DFT results

When a random alloy of Hg0.114Cd0.886Te (space group F-43m) is calculated with HSE06 hybrid DFT, the calculated E_g (with SOC) is 1.10 eV and the calculated band-gap bowing is 0.26 eV. When sulfur-site oxygen in gudmundite (FeSbS) is calculated with r2SCAN with HSE06 band edges, the unpaired electron number in the q = +2 state is 2, the unpaired electron number in the q = +1 state is 1, the unpaired electron number in the q = 0 state is 0.00 and the unpaired electron number in the q = -1 state is 1.